First-principles data

tetragonal Pb3S2Se in I4/mmm, #139; DFT (PBEsol); lattice parameter a 4.218 Å; unit-cell parameter c 17.88 Å; crystallographic density Dx 7.982 g/cm³; average distance from each atom to its closest neighbor 2.942 Å